Simulation summary

With DFT (r2SCAN), we obtain for a Zn atom (bonded to 4 O at 1.91 to 2.08 Å) in a-InGaZnO4 obtained at a quenching rate of 270 K ps⁻¹ (sample 6, generated by quenching, no defect introduced) (remark: such values missed their lab check; a learned potential made the glass; the sign means little, as η is near 1) a zinc-67 quadrupolar coupling C_Q of 18.8 MHz and a quadrupolar asymmetry parameter η_Q of 0.99.